Computed values

optB88-vdW//rev-vdW-DF2 run on ligand loss from Ru(acac)(CH3C(O)CHC(CH2)O)* to give Ru(acac)* and CH3C(O)CHC(CH2)O* on Ru(0001), acac: acetylacetonate (remark: the same calculation in rev-vdW-DF2 missed its lab check; the barrier may be too low, as DFT didn't follow the whole path; DFT didn't follow the whole path; an earlier saddle may be higher) finished: activation barrier from the adsorbed reactant = 1.33 eV